First-principles data

formula & system & theory & remark & Mo 3d5/2 XPS peak position on a Fermi-referenced binding-energy scale calibrated with one measured line [eV] & ΔBE(Mo 3d5/2) vs. the substrate peak [eV] \\
\hline
p(2×1)-O/Mo(110) (0.5 ML, threefold hollow) & surface Mo atom (bonded to O and 10 Mo, and to 2 C of the adsorbate; 1.0 Å below the adsorbate-free surface's top heavy atom) beside intact adsorbed (benzene)(1,3-cyclohexadiene)ruthenium, adsorption density 0.89 nm⁻² & RPBE ΔSCF on r2SCAN+rVV10 geometries & its lab check passed, but had no case like this; partly dissociated, with a bond stretched by over 18%; at best metastable, as a reacted form is lower & 227.97 & 0.07 \\